Simulation summary

AuSn2Sr in Cmcm (+2% uniaxial strain along [100]) was studied in r2SCAN+D3(BJ), where its DOS within ~0.2 eV of E_F equals 0.309 states/eV per atom.
Ni2PdRhSi2 in P4mm was studied in LDA, where its DOS within ~0.2 eV of E_F equals 0.337 states/eV per atom.
FeNi3Rh3 in I4mm (on the lattice of FeCo3Ni3) was studied in LDA, where its DOS within ~0.2 eV of E_F equals 1.534 states/eV per atom, its spin polarization near the Fermi level equals -0.94 % and its largest single-site spin moment (m_max) equals 0.880 μ_B.
Co4Fe5Ni in P4/m (+4.5% shear strain between [100] and [001]) was studied in optPBE-vdW, where its DOS within ~0.2 eV of E_F equals 0.995 states/eV per atom, its spin polarization near the Fermi level equals -72.18 % and its largest single-site spin moment (m_max) equals 2.661 μ_B.
Au4Mg3Nb in P4/mmm was studied in SCAN, where its DOS within ~0.2 eV of E_F equals 0.361 states/eV per atom.
Within GGA-PBEsol, AgErTe2 in P-421m (at 4 GPa) (remark: doubtful) is found to have a DOS within ~0.2 eV of E_F of 1.617 states/eV per atom.
Au5Co in Cmmm was studied in GGA-PBEsol (remark: not the ground state; doubtful), where its DOS within ~0.2 eV of E_F equals 0.919 states/eV per atom.
Within r²SCAN, NbO (niobium(II) oxide) in Pm-3m is found to have a DOS within ~0.2 eV of E_F of 0.333 states/eV per atom.
Within v2-sregTM, Fe2Pt6CuAg in Cm is found to have a DOS within ~0.2 eV of E_F of 0.622 states/eV per atom, a spin polarization near the Fermi level of -34.36 % and a largest single-site spin moment (m_max) of 3.170 μ_B.
Within r2SCAN+D3(BJ), Hf2ReS3Se3 in Cm (+1% biaxial strain in the (001) plane) is found to have a DOS within ~0.2 eV of E_F of 0.165 states/eV per atom, an E(ε) − E(0) of 1.351 meV atom⁻¹ and an average in-plane normal stress (+ tensile, − compressive) of 0.986 GPa.
AlCoCuNi in Pmmm was studied in PBEsol+SOC, where its DOS within ~0.2 eV of E_F equals 0.767 states/eV per atom, its largest single-site spin moment (m_max) equals 0.708 μ_B and its maximum absolute site-resolved orbital moment m_orb equals 0.041 μ_B.
Ga2N3Ti5 in R-3m was studied in r²SCAN, where its DOS within ~0.2 eV of E_F equals 0.507 states/eV per atom.